First-principles data

compound; space group; functional; ε_1 at 633 nm; Im(ε) at 633 nm
LaCo4P12; Im-3; r²SCAN; 19; 6.5
PbPd₂Tm₂; P4/mbm, No. 127; r²SCAN; -0.99; 18